DFT results

PET-MAD-S 1.6 (machine-learned potential) predicts that ScInGaN3 [P3m1] (+2.25% uniaxial strain along [1-100]) has an E_strain of 3.667 meV per atom and a uniaxial stress σ (positive in tension) of 3.884 GPa. PBE+U predicts that Eu2Ru5Si9 [I4/mmm] has a maximum site-projected spin moment of 6.650 Bohr magnetons. GGA-PBEsol predicts that Sc2InGaO6 [R-3] (R-3 order with 100% unlike pairs) has a density ρ of 5.396 g/cc, an average distance from each atom to its closest neighbor of 2.021 Å, a lattice parameter along the a axis of 5.298 Å and a unit-cell edge length c of 28.13 Å. GGA-PBE predicts that Cd2HfSnO6 [R3] has a volume of 13.5 Å³ per atom. SevenNet-0+D3(BJ) (machine-learned potential) predicts that CuInGeSe4 [I-4] (-2% biaxial strain in the (001) plane) has an E_strain of 1.968 meV per atom and an average in-plane stress (tensile positive) of -0.647 GPa. GGA-PBEsol predicts that La4Zr3O12 [R-3] (+1.5% shear strain between [11-20] and [0001]) has a calculated direct band gap of 3.919 eV. r²SCAN predicts that Fe6PtAu [P4/mmm] has a magnetization M of 2.20 μ_B/atom. LAK predicts that Ba2FeTaO6 [P4/mmm] has a D(E) averaged from about 0.2 eV below to about 0.2 eV above EF of 0.089 states/eV per atom, a spin polarization near EF of -42.76 % and a maximum site-projected spin moment of 4.100 Bohr magnetons.